First-principles data

Compound & Symmetry & Case & Method & Remark & ΔE_sub [eV] \\
\hline
HfMoGe & P31m & point defect Sc_Hf, 1 in 9 & hybrid DFT (HSE06) & - & 0.27 \\
ZrS2 (zirconium disulphide) & P63mc & point defect As_S (site 1 of 2), 1 in 16 & rVV10 & - & 2.76 \\
Mg2YCu2Ge2 & R-3m & point defect In_Ge, 1 in 8 & hybrid DFT (HSE06) & doubtful: it includes the strain energy of another functional's geometry & 0.88 \\
MgHfN2 & I41/amd & Au substituting for Mg, 1 in 8 & hybrid DFT (HSE06) & doubtful: it includes the strain energy of another functional's geometry & 5.72 \\
Sc2In2GaN5 & Immm & point defect Cd_Sc, 1 in 6 & DFT (PBEsol) & - & 6.04 \\
hexagonal LiO & P63/mmc & Sc substituting for Li (site 1 of 2), 1 in 16 & hybrid DFT (HSE06) & - & -3.64 \\
cubic perovskite BaNbO3 & - & point defect As_Nb, 1 in 7 & hybrid DFT (HSE06) & - & 4.58 \\
Na2AcYSe4 & P2/m & Cd substituting for Na (site 1 of 2), 1 in 8 & DFT (r2SCAN) & - & 2.67 \\
Ag2ZnSiTe4 & I-42m & point defect B_Si, 1 in 5 & r2SCAN+SOC & doubtful & 1.22 \\
Cd4Hg3Te7 & C2 & point defect Zn_Cd (site 3 of 4), 1 in 8 & vdW-DF3-opt1 & doubtful: it includes the strain energy of another functional's geometry & -0.01 \\
Ti6Ga2P & P-62m & point defect Al_Ga, 1 in 6 & optB86b-vdW & doubtful: it includes the strain energy of another functional's geometry & 0.53 \\
Ag6SnSb & P4/mmm & point defect In_Sn, 1 in 4 & r2SCAN+SOC & doubtful: it includes the strain energy of another functional's geometry & -0.27 \\
MnCoGe & P63/mmc & point defect Ru_Co, 1 in 12 & hybrid DFT (HSE06) & doubtful: it includes the strain energy of another functional's geometry & -0.37 \\
CdZn2S3 & Cm & point defect In_Cd (site 2 of 2), 1 in 6 & AM05 & doubtful: it includes the strain energy of another functional's geometry & 1.17 \\
Hf2ZrNbS8 & P3m1 & point defect Cl_S (site 1 of 8), 1 in 32 & DFT (PBEsol) & doubtful: it includes the strain energy of another functional's geometry & -0.24 \\
La9In3O2 & P-3m1 & point defect Sc_In (site 2 of 2), 1 in 6 & DFT (r2SCAN) & - & 1.93 \\
RbKAuSb & Amm2 & point defect Si_Sb (10-fold site), 1 in 8 & MACE-MPA-0 (machine-learned potential) & - & 1.61 \\
La2PdAu3Ge4 & P4mm & point defect Ag_Au (5-fold site), 1 in 12 & BEEF-vdW & doubtful: it includes the strain energy of another functional's geometry & 0.64 \\
Sr2PtNi3Ge4 & C222 & point defect Cu_Ni (4-fold site), 1 in 9 & hybrid DFT (HSE06) & - & 0.27 \\
orthorhombic Ba2SiO4 & Pnma & Ge substituting for Si, 1 in 4 & DFT (r2SCAN) & - & 3.89 \\
MnPd5As & P4/mmm & Pb substituting for As, 1 in 4 & hybrid DFT (HSE06) & - & 1.71 \\
Ti3CrC4 & R-3m & point defect Ta_Ti (site 2 of 2), 1 in 12 & DFT (PBEsol) & doubtful: the cells may differ in a second way, such as a distortion that only some of them made, so their differences needn't come from the stated change & 0.04 \\
elpasolite Cs2NaErCl6 & - & point defect La_Er, 1 in 4 & DFT (PBEsol) & doubtful: the cells may be in different spin or electronic states, so their differences needn't come from the stated change & -1.08 \\
BiSbSe2Te & P-1 & point defect I_Se (next to 2 Bi and 1 Sb), 1 in 12 & r2SCAN+rVV10 & - & 0.27 \\